VGaO2 in R-3m by revTPSS → density of states within about 0.2 eV of the Fermi energy 0.657 states/eV per atom, average band velocity magnitude at EF 3.012 10⁵ m/s
Sr2FeTaO6 in P4/mmm, +1% biaxial strain in the (001) plane by r²SCAN → density of states within about 0.2 eV of the Fermi energy 0.131 states/eV per atom, DOS spin polarization near EF -64.11 %, maximum local spin moment 4.020 μB, elastic strain energy 2.776 meV/atom, average of the two in-plane principal stresses (tension taken as positive) 3.583 GPa
RuCo3 in P-6m2, #187 by mBEEF → density of states within about 0.2 eV of the Fermi energy 0.955 states/eV per atom, average band velocity magnitude at EF 3.311 10⁵ m/s, DOS spin polarization near EF -28.01 %, maximum local spin moment 1.857 μB
PS2 in P-3m1 by rev-vdW-DF2 → density of states within about 0.2 eV of the Fermi energy 0.366 states/eV per atom, average band velocity magnitude at EF 5.839 10⁵ m/s, VRH shear modulus G 23.34 GPa, Young's modulus (Voigt–Reuss–Hill average) 59.96 GPa, elastic stiffness coefficient c11 157.3 GPa, elastic stiffness coefficient c12 63.67 GPa
Co3PdGeSi3 in R3, #146, under an applied pressure of 20 GPa by rSCAN → density of states within about 0.2 eV of the Fermi energy 0.394 states/eV per atom
HfPdAuAl in F-43m by PBEsol → density of states within about 0.2 eV of the Fermi energy 0.440 states/eV per atom, average band velocity magnitude at EF 6.044 10⁵ m/s, VRH shear modulus G 15.14 GPa, Young's modulus (Voigt–Reuss–Hill average) 44.07 GPa, elastic stiffness coefficient c11 175.5 GPa, elastic stiffness coefficient c12 161.6 GPa
SrAuSi2 in Cmcm, on the lattice of SrPdSi2 by r2SCAN+SOC → density of states within about 0.2 eV of the Fermi energy 0.319 states/eV per atom
BiAuCa in P63mc, #186, +3% biaxial strain in (0001), no Poisson relaxation by r²SCAN → density of states within about 0.2 eV of the Fermi energy 0.118 states/eV per atom, elastic strain energy 21.23 meV/atom, average of the two in-plane principal stresses (tension taken as positive) 3.961 GPa
Cu4SrSb4 in I4/m, #87 by HSE06 → density of states within about 0.2 eV of the Fermi energy 0.292 states/eV per atom
OsLaRa2O6 in Fm-3m, #225, (001)-plane biaxial strain: +3% by PBEsol → density of states within about 0.2 eV of the Fermi energy 0.213 states/eV per atom, DOS spin polarization near EF 47.48 %, maximum local spin moment 1.918 μB, elastic strain energy 23.36 meV/atom, average of the two in-plane principal stresses (tension taken as positive) 7.596 GPa
TiTaNiCu2 in P4/nmm, -2.4% biaxial strain in the (110) plane by PBEsol → density of states within about 0.2 eV of the Fermi energy 0.577 states/eV per atom, elastic strain energy 18.30 meV/atom, average of the two in-plane principal stresses (tension taken as positive) -8.755 GPa
Zr2Si in I4/mcm, #140, +2.4% [110] uniaxial strain by LDA → density of states within about 0.2 eV of the Fermi energy 0.529 states/eV per atom